Q: What does r2SCAN shifted to the HSE06 gap give for Cs2RbMg3H9 [R-3m]?
A: The static refractive index n(0) is 1.79, the optical permittivity ε_opt is 3.21, the optical constant n at 589 nm is 1.84, the double refraction at long wavelengths is 0.005, the birefringence Δn at 589 nm is 0.006 and the Abbe number is 24.

Q: What does r2SCAN+rVV10 shifted to the HSE06 gap give for Pu1 Se6 Tl3 Y2 [C2/m, no. 12]?
A: The static refractive index n(0) is 2.58, the optical permittivity ε_opt is 6.68, the optical constant n at 589 nm is 2.77, the double refraction at long wavelengths is 0.032, the birefringence Δn at 589 nm is 0.023 and the photon energy hν at the 1 per micron onset of direct absorption is 2.30 eV.

Task: estimate the r2SCAN shifted to the HSE06 gap result for Cd1 Hg1 O2 [C2/m, no. 12].
Answer: static refractive index n(0) 2.20, optical permittivity ε_opt 4.85, optical constant n at 589 nm 2.33, double refraction at long wavelengths 0.353, birefringence Δn at 589 nm 0.397 and photon energy hν at the 1 per micron onset of direct absorption 2.55 eV

Q: What does r2SCAN+rVV10 shifted to the HSE06 gap give for C20H20O6 [P-1, no. 2]?
A: The static refractive index n(0) is 1.71, the optical permittivity ε_opt is 2.93, the optical constant n at 589 nm is 1.75, the double refraction at long wavelengths is 0.283, the birefringence Δn at 589 nm is 0.319 and the Abbe number is 27.

Q: What does r2SCAN shifted to the HSE06 gap give for BiCmV2O8 [I-4m2, no. 119]?
A: The static refractive index n(0) is 2.14, the optical permittivity ε_opt is 4.57, the optical constant n at 589 nm is 2.20, the double refraction at long wavelengths is 0.180, the birefringence Δn at 589 nm is 0.197 and the Abbe number is 26.

Task: estimate the r2SCAN+rVV10 shifted to the HSE06 gap result for C13H19ClO3 [P-1].
Answer: static refractive index n(0) 1.64, optical permittivity ε_opt 2.70, optical constant n at 589 nm 1.66, double refraction at long wavelengths 0.048, birefringence Δn at 589 nm 0.050 and Abbe number 62

Q: What does r2SCAN shifted to the HSE06 gap give for Ge1 Mg2 P4 Sn1 [I-4, no. 82]?
A: The static refractive index n(0) is 2.86, the optical permittivity ε_opt is 8.16, the optical constant n at 589 nm is 3.23, the double refraction at long wavelengths is 0.047, the birefringence Δn at 589 nm is 0.095 and the photon energy hν at the 1 per micron onset of direct absorption is 2.49 eV.

Q: What does r2SCAN shifted to the HSE06 gap give for As1 La3 O3 [C2/m, no. 12]?
A: The static refractive index n(0) is 2.61, the optical permittivity ε_opt is 6.81, the optical constant n at 589 nm is 3.03, the double refraction at long wavelengths is 0.272, the birefringence Δn at 589 nm is 0.701 and the photon energy hν at the 1 per micron onset of direct absorption is 1.82 eV.

Task: estimate the r2SCAN+rVV10 shifted to the HSE06 gap result for H2 I1 Sm1 [R-3m, no. 166].
Answer: static refractive index n(0) 2.41, optical permittivity ε_opt 5.80, optical constant n at 589 nm 2.61, double refraction at long wavelengths 0.088, birefringence Δn at 589 nm 0.191 and photon energy hν at the 1 per micron onset of direct absorption 2.64 eV

Q: What does r2SCAN+rVV10 shifted to the HSE06 gap give for C32H24Br4N8O10Zn [P-1, no. 2]?
A: The static refractive index n(0) is 1.86, the optical permittivity ε_opt is 3.45, the optical constant n at 589 nm is 1.93, the double refraction at long wavelengths is 0.462, the birefringence Δn at 589 nm is 0.553 and the Abbe number is 15.

Q: What does r2SCAN+U shifted to the HSE06 gap give for F1 Li5 O4 V1 [Cc, no. 9]?
A: The static refractive index n(0) is 1.72, the optical permittivity ε_opt is 2.94, the optical constant n at 589 nm is 1.75, the double refraction at long wavelengths is 0.111, the birefringence Δn at 589 nm is 0.119 and the Abbe number is 31.

Task: estimate the r2SCAN+rVV10 shifted to the HSE06 gap result for Cl8 Cu2 Rb1 Zr1 [P-1, no. 2].
Answer: static refractive index n(0) 2.09, optical permittivity ε_opt 4.36, optical constant n at 589 nm 1.80, double refraction at long wavelengths 0.474, birefringence Δn at 589 nm 0.218 and photon energy hν at the 1 per micron onset of direct absorption 1.06 eV

Task: estimate the r2SCAN shifted to the HSE06 gap result for Ag2 F7 Rb1 [C2/c, no. 15].
Answer: static refractive index n(0) 1.73, optical permittivity ε_opt 3.00, optical constant n at 589 nm 1.81, double refraction at long wavelengths 0.298, birefringence Δn at 589 nm 0.337 and Abbe number 11

Task: estimate the r2SCAN+rVV10 shifted to the HSE06 gap result for Cs1 P2 Rb1 Yb2 [P4mm, no. 99].
Answer: static refractive index n(0) 2.61, optical permittivity ε_opt 6.82, optical constant n at 589 nm 3.25, double refraction at long wavelengths 0.063, birefringence Δn at 589 nm 0.198 and photon energy hν at the 1 per micron onset of direct absorption 1.66 eV

Task: estimate the r2SCAN+rVV10 shifted to the HSE06 gap result for Ag1 P2 S6 Y1 [P-31c, no. 163].
Answer: static refractive index n(0) 2.41, optical permittivity ε_opt 5.79, optical constant n at 589 nm 2.53, double refraction at long wavelengths 0.223, birefringence Δn at 589 nm 0.262 and Abbe number 15

Q: What does r2SCAN shifted to the HSE06 gap give for Bi6 Ga1 Nb3 O18 [P1, no. 1]?
A: The static refractive index n(0) is 2.32, the optical permittivity ε_opt is 5.37, the optical constant n at 589 nm is 2.40, the double refraction at long wavelengths is 0.066, the birefringence Δn at 589 nm is 0.077 and the Abbe number is 24.